DFT results

We ran PBEsol on HSE06 geometries on an O vacancy with added 2 H (charge +4; 2.0 Å into the amorphous In3GaZn2O8 from the interface; nearest its centre are H at 1.1 Å, O at 1.1 Å and H at 1.3 Å) in a stack of amorphous In3GaZn2O8 capped with amorphous Al2O3 (remark: atoms' shifts narrowly missed their lab check; one small model of the interface; includes a wider rearrangement of the stack; the passivant doesn't stay bonded at the defect) and found that its initial-state O 1s XPS shift produced by the defect at a single atomic site 1.1 Å from its center is 1.58 eV, its initial-state O 1s XPS shift produced by the defect at a single atomic site 1.8 Å from its center is 2.21 eV, its initial-state Zn 2p XPS shift produced by the defect at a single atomic site 2.4 Å from its center is 0.98 eV, its initial-state O 1s XPS shift produced by the defect at a single atomic site 2.6 Å from its center is 0.71 eV, its initial-state In 3d XPS shift produced by the defect at a single atomic site 2.7 Å from its center is 1.72 eV and its initial-state O 1s XPS shift produced by the defect at a single atomic site 2.7 Å from its center is 1.02 eV.
When the point defect B_Ge in cristobalite-like germanium diselenide (space group No. 122) is calculated with r²SCAN+rVV10 with HSE06 band edges + a polaron self-interaction correction (remark: a charge may not be stable; this method missed its lab check), the (1−/0) charge transition level above the VBM is 0.59 eV and the (1−/0) charge transition level below the CBM is 1.79 eV.
When the reaction GeH4 → GeH3* + H* (with the H going to the surface's O, opening one of the surface's Si-O bonds) on dried amorphous SiO2, with strained, exposed Si and 1.4 free OH per nm² (1.45 nm² cell) is calculated with HSE06-D3(BJ)//r²SCAN+rVV10 (remark: r2SCAN+rVV10 missed its lab check on barriers; one patch of a glass that a learned potential made; the slab has a lower form), the activation barrier relative to the adsorbed state is 1.33 eV and the transition-state level, with the zero of energy at the separated reactants is 0.92 eV.
When the gas-phase reaction Co(CO)2(NO)(NH3) → Co(CO)(NO)(NH3) + CO is calculated with a collision-limit estimate on PBE0-D3(BJ) (remark: not checked against measurements; the functionals disagree widely), the upper bound on log10(k∞/s⁻¹) at 200 °C is 4.3, the upper bound on log10(k∞/s⁻¹) at 300 °C is 6.7 and the upper bound on log10(k∞/s⁻¹) at 400 °C is 8.4.
We ran scalar-relativistic MP2 on an isolated pair of neutral Be and Ar atoms (lowest electronic state found, relative to the separate atoms) (remark: not checked against measurements) and found that its E_int at R = 2.2 Å is 0.883 eV, its E_int at R = 2.4 Å is 0.577 eV, its E_int at R = 2.6 Å is 0.359 eV, its E_int at R = 2.8 Å is 0.212 eV, its E_int at R = 3 Å is 0.116 eV and its E_int at R = 3.25 Å is 0.047 eV.
When missing oxygen atom in a low-density amorphous InGaZnO4 network of 4.75 g/cm³ (168-atom sample no. 5) is calculated with HISS (remark: a learned potential made the glass; not checked against measurements; the highest saddle's energy is only estimated; corrected for the glass's own relaxation), the migration energy for long-range transport measured from the global-minimum site, charge state +2 is 1.63 eV.
We ran r²SCAN+rVV10 on Hf0.5Zr0.5O2:Al (Pca2₁, 6.25% cation-site substitution, 1.56% of O sites vacant for charge balance) (clamped to the polar phase's (111) plane at +1% biaxial strain, in its own lowest orientation, one quasi-random Hf15Zr15Al2O63 cell) and found that its effective CN of Al is 5.1, its d_mean(Al), bond length is 1.914 Å, its effective CN of Hf is 6.5, its d_mean(Hf), bond length is 2.128 Å, its effective CN of Zr is 6.5 and its d_mean(Zr), bond length is 2.138 Å.
When N2O on hydroxylated β-Ga2O3(010) with 5.8 μ1-OH and 5.8 bridging OH per nm² (coverage 0.73 per nm², intact) is calculated with r²SCAN+rVV10, the substrate deformation energy E_def,sub is 0.02 eV, the deformation energy of the adsorbate is 0.00 eV, the interaction energy between the distorted adsorbate and distorted surface is -0.43 eV, the nonlocal dispersion component of E_ads is -0.20 eV, the adsorption-induced change in zero-point energy is 0.03 eV and the maximum harmonic frequency of the adsorbate is 2348 cm⁻¹.
We ran dielectric-dependent range-separated hybrid r²SCAN on an adatom of Co on free-standing monolayer 2H-MoSe2 (remark: the defect holds the carrier little better than the perfect sheet does; such values missed their lab check) and found that its (1−/0) charge transition level above the VBM is 2.46 eV, its (1−/0) charge transition level below the CBM is -0.03 eV and its ε(0/-1) − E_vac is -3.52 eV.
When the aqueous-phase complex formation equilibrium [Fe(H2O)6]³⁺ + C3H6NO2⁻ ⇄ [Fe(C3H7NO2)(OH)(H2O)4]²⁺ + H2O (ligand, in any protonation state: L-alaninate) is calculated with PBE0-D3(BJ)/SMD//B3LYP-D4 with no outer waters (remark: the same calculation in ωB97M-V/SMD missed its lab check; the method's mean absolute error on like measurements is 8.8 log units), the base-10 logarithm of the binding constant K at 25 °C is 25.2.
We ran DD-PBE0 on the O-site N dopant in amorphous InGaZnO (In/Ga/Zn = 4/1/1) (at an O site originally bonded to In at 2.08 Å, In at 2.12 Å, In at 2.13 Å) (remark: a learned potential made the glass; not checked against measurements, and a related check on crystals missed; one site in one model) and found that its reaction energy for filling the oxygen vacancy with ½N2 (charge state 0 → -1, Fermi level at the CBM, negative if favorable) is 1.46 eV and its reaction energy for filling the oxygen vacancy with ½N2 (charge state +2 → -1, Fermi level at the CBM, negative if favorable) is 1.22 eV.
We ran HSE06 (relaxed in HSE06) on the O-site N dopant in amorphous InGaZnO (In/Ga/Zn = 5/1/6) (at an O site originally bonded to Ga at 1.82 Å, In at 2.15 Å, In at 2.16 Å) (remark: a learned potential made the glass; not checked against measurements, and a related check on crystals missed; one site in one model; may include the glass's own relaxation) and found that its (0/1+) charge transition level below the CBM is 0.10 eV, its (1−/0) charge transition level below the CBM is 0.26 eV, its (1−/1+) charge transition level above the VBM is 2.07 eV, its (0/1+) charge transition level above the VBM is 2.15 eV and its (1−/0) charge transition level above the VBM is 1.99 eV.
We ran r²SCAN with HSE06 band edges on the point defect K_i in inverse spinel zinc orthostannate (space group No. 91) (with the pure elements as reservoirs) (remark: a lower state may be missing; not checked against measurements) and found that its defect formation energy with EF halfway between the VBM and CBM is 0.93 eV and its most stable charge state with the Fermi level at midgap is 1 e.
When perovskite CaTiO3 with 1 Ga and 1 Nb both substituting for Ti per 8 formula units (lowest arrangement found, stress-free, space group P1, pseudocubic axes a ≤ b ≤ c) is calculated with PBEsol (remark: not checked against measurements; functionals disagree on how polar it is; the cell is polar, so this may be a frozen ferroelectric's response; includes local shifts around the defects), the formal-charge ionic polarization is 4.5 μC/cm².
When the aqueous Ge(OH)F2-OGe(OH)3 + H3PO4 reaction (Ge–O cleavage, GeO2 cluster model) (3 further explicit waters, etchant at 1 mol/L, associative path) is calculated with B3LYP-D4/C-PCM (remark: this method missed its lab check), the free energy rise between the two structures that determine the ωB97M-V barrier (25 °C) is 31.6 kJ/mol.
We ran HSE06 on ScRhSi2 (space group Pnma) (r2SCAN structure, axes b < a < c) and found that its areal ballistic conductance for transport normal to the (001) plane is 0.0855 ×10¹⁵ S/m², its areal ballistic conductance for transport normal to the (100) plane is 0.169 ×10¹⁵ S/m², its areal ballistic conductance for transport normal to the (010) plane is 0.262 ×10¹⁵ S/m², its areal ballistic conductance for transport normal to the (110) plane is 0.246 ×10¹⁵ S/m², its areal ballistic conductance for transport normal to the (101) plane is 0.152 ×10¹⁵ S/m² and its areal ballistic conductance for transport normal to the (011) plane is 0.243 ×10¹⁵ S/m².
We ran RPBE//rev-vdW-DF2 on the reaction HCHO* → HCO* + H* on Pt(111) (remark: the reactant is unbound in this method, so this means little) and found that its activation energy from the adsorbed reactant is 0.12 eV.
When L21 ZnNi2Ge (r2SCAN structure) is calculated with LAK + Boltzmann transport with a constant mean free path (remark: not checked against measurements), the three-axis average of the transverse orbital MR at a field-mean free path product of 100 T nm is 0.50 %, the three-axis average of the transverse orbital MR at a field-mean free path product of 1000 T nm is 14 %, the orbital magnetoresistance with field parallel to current (average of three axes, B times mean free path = 100 T nm) is 0.12 % and the orbital magnetoresistance with field parallel to current (average of three axes, B times mean free path = 1000 T nm) is 5.4 %.
When polar orthorhombic (space group No. 29) ZrO2 co-substituted with Ga (3.12% of cation sites) and Sc (3.12% of cation sites) plus compensating O-site vacancies (1.56% of O sites) (stress-free, one quasi-random Zr30GaScO63 cell, single domain, axis 1 the long one and 3 along the polarization as counted from fluorite) is calculated with r2SCAN (remark: not checked against measurements), the elastic tensor component C44 is 74 GPa, the elastic tensor component C55 is 68 GPa and the elastic tensor component C66 is 105 GPa.
When a vacancy of Si in Si2N2O (space group Cmc21) (charge -4, atom: Si with 2 N at 1.59 to 1.77 Å and 2 O at 1.69 to 1.71 Å, part of the defect) is calculated with r²SCAN ΔSCF (remark: such values missed their lab check; the frozen core may make Si's shifts 10 to 20% too large), the EB(Si 2p) − EB(Si 2p, perfect crystal) is -3.40 eV, the initial-state term of ΔEB(Si 2p) (defective minus perfect crystal) is -3.43 eV and the screening contribution to the Si 2p binding-energy shift with respect to the pristine crystal is 0.03 eV.
We ran ωB97X-D3(BJ) on the gas-phase reaction Al(CH3CH(CH3)O)(CH3)2 + Si(OCH3)(OSiH3)3 → Al(CH3O)(CH3)2 + Si(OSiH3)3(OCH(CH3)2) (second reactant: a molecular model of a methoxy group; surface modeled: silica) (remark: the pair has a much lower bound form, so the molecule may stay on the site instead) and found that its ΔS_rxn at 298 K and 1 bar is -22.1 J/(mol K) and its vibrational zero-point term in ΔrH is 0.7 kJ/mol.
We ran one-shot HSE06 on r²SCAN+rVV10 orbitals and geometries on an m-ZrO2 (001) slab in vacuum (P21/c, 6 cation layers) (with 2 × (O replaced by NH) on each face per 27 Å² cell) (remark: not checked against measurements; sensitive to the arrangement of H) and found that its ionization potential change ΔI compared with the bare slab (bulk valence band top to vacuum level, both faces averaged) is -1.72 eV.
We ran PBEsol on O at the (10-12)[1-210] symmetric tilt grain boundary in hcp Ru (one solute atom per 0.69 nm²) (remark: the same calculation in r2SCAN missed its lab check) and found that its ΔE_seg for the lowest-energy segregation site, bulk Ru interstitial reference (negative = attractive) is -1.31 eV.
When an O atom (bonded to 1 Ga and 3 Zn; 3.52 Å from the defect) at an O vacancy holding two H (charge 0; as two H on metals; the missing O was bonded to 1 In, 1 Ga and 1 Zn; nearest metals Zn at 1.5 Å, Ga at 2.0 Å, In at 2.2 Å, Ga at 2.8 Å and Zn at 3.7 Å) in amorphous InGaZnO_x (In/Ga/Zn molar ratio 2/1/1) is calculated with r2SCAN (remark: not checked against measurements; a learned potential made the glass; with the core hole its sign may differ), the initial-state ΔBE(O 1s) vs. the O mean in the defect-free film is 0.46 eV and the initial-state O 1s core-level binding energy shift relative to the same atom in the defect-free structure is -0.04 eV.